[optB88-vdW] Bi2BrCl5, sheet (remark: doubtful: it includes the strain energy of another functional's geometry): E_mix (reference: BiBr3 and BiCl3 sheets of the same type) = 1.223 meV per atom